crystal, case, theory, remark, result
gas-phase reaction Al(acac)(CH3)2 → Al(CH3C(O)CHC(CH2)O)(CH3) + CH4, acac: acetylacetonate, PBE0-D3(BJ), -, "transition-state imaginary frequency, given as a positive number 1400 1/cm; C-H bond length in the transition state (breaking bond) 1.481 Å; Al-C bond length in the transition state (breaking bond) 2.136 Å; C···H distance in the TS geometry (bond making) 1.448 Å"
amorphous phase of In-Ga-Zn-O with 1:1:2 cation stoichiometry, "O atom (bonded to 1 Ga and 3 Zn; 3.92 Å from the defect) at interstitial H (charge +1; as a hydroxyl; nearest metals Ga at 2.3 Å, Zn at 2.4 Å, Zn at 2.5 Å, Zn at 2.6 Å and In at 3.1 Å)", r2SCAN, "not checked against measurements; a learned potential made the glass; without the cell's charged background, about 0.2 eV higher per unit of positive charge; with the core hole its sign may differ", initial-state O 1s core-level shift (CLS) from the mean O binding energy in the defect-free film 0.58 eV; initial-state ΔBE(O 1s) vs. the same atom without the defect 0.14 eV
amorphous InZnO_x (In/Zn = 1/3), "Zn atom (bonded to 4 O; 3.90 Å from the defect) (the higher in shift of 2 such) at an O vacancy holding one H (charge -1; as H on metal; the missing O was bonded to 1 In and 3 Zn; nearest metals Zn at 1.5 Å, Zn at 2.0 Å, Zn at 2.1 Å, In at 2.1 Å and In at 3.5 Å)", r2SCAN, "not checked against measurements; a learned potential made the glass; it may ionize in a larger cell; metals trap two of the electrons, and in HSE06 such forms are almost never as stable as charge +1; without the cell's charged background, about 0.2 eV higher per unit of positive charge; with the core hole its sign may differ", initial-state Zn 1s core-level shift (CLS) from the mean Zn binding energy in the defect-free film 0.23 eV; initial-state ΔBE(Zn 1s) vs. the same atom without the defect -0.09 eV
diamond cubic Si, "Sn_{Si}-Fe_{i} complex, charge +1, spin 3/2, about C2v symmetry, nucleus: Si with 4 Si at 2.34 to 2.41 Å and 1 Fe at 2.77 Å, 2.77 Å from the atom with the most spin, mean of 4 alike", DD-PBE0 on HSE06 geometries, the isotropic part lacks core polarization, A_iso(²⁹Si) -5.11 MHz; ²⁹Si anisotropic HFCC A_aniso (A∥ = A_iso + 2A_aniso) -0.45 MHz
two-atom system of uncharged Ni and Tc in free space, "lowest potential curve found, separated-atom asymptote set to zero", scalar-relativistic MP2, not checked against measurements, V(r = 0.7 Å) 546.5 eV
bare tungsten(110), "reaction Mo(C6H6)2 → C12H11Mo* + H* (by C-H scission) at a full inhibitor layer of (dimethylamino)trimethylsilane (bound by SiMe3(NMe2) → SiC5H14N* + ½ H2; 2.0 per nm²), less one molecule per cell,, at a gas pressure of 10 Pa, in a 1.48 nm² simulation cell", transition-state theory on optB88-vdW//r2SCAN+rVV10, not checked against measurements; a structure isn't fully relaxed; assumes that the H is carried off; with estimated vibrations, "log10 of the site-normalised net rate (s⁻¹) at 150 °C, parallel reactions not considered 4.2; log10 of the site-normalised net rate (s⁻¹) at 250 °C, parallel reactions not considered 4.2; log10 of the site-normalised net rate (s⁻¹) at 350 °C, parallel reactions not considered 4.1"
Ru on W's site in amorphous W2N, mean over sites, r2SCAN, not checked against measurements; a learned potential made the glass; sites were chosen for an easy hop of the host's atom, attractive interaction energy with a neighbouring W vacancy (negative if repulsive) 0.07 eV; E_m (hop into adjacent W vacancy) 1.63 eV; activation energy of the vacancy hop relative to that of W itself (difference in barriers minus vacancy binding) -0.12 eV
"freestanding Hf0.5Zr0.5O2 membrane with (001) faces and 3 cation layers, derived from the tetragonal P42/nmc polymorph", "clean slab, Hf and Zr on alternating planes, indexed to a 3.6 × 3.6 × 5.2 Å bulk cell", r2SCAN on r2SCAN+rVV10 geometries, not checked against measurements, "E_surf (mean of both faces) 1.39 J m-2; excess energy over the monoclinic bulk crystal (space group P21/c) 853.4 meV per cation; relative energy of the parent bulk polymorph, referenced to bulk monoclinic P21/c 113.7 meV per cation; absolute vacuum-level difference between the two surfaces 0.01 eV"